DFT results

According to r2SCAN, Cu5Au6Zn (Immm) has a reflectivity at 450 nm of 50 %, a reflectivity at 550 nm of 66 %, a reflectivity at 633 nm of 80 % and a reflectivity at 650 nm of 83 %.
According to r2SCAN+rVV10, SnSiP (Cmcm) has a reflectivity at 450 nm of 49 %, a reflectivity at 550 nm of 44 %, a reflectivity at 633 nm of 52 % and a reflectivity at 650 nm of 54 %.